* perovskite-phase SrZrO3, (111) film at 0% biaxial strain, space group Pnma, pseudocubic axes a ≤ b ≤ c: DFT (LDA) (remark: the same calculation in r2SCAN+rVV10 missed its lab check; r2SCAN+rVV10 missed a lab check of how strain shifts anatase's soft mode) fraction of the b-axis ionic permittivity due to the soft mode 0.22, proportion of the ionic dielectric response along c arising from the soft phonon 0.22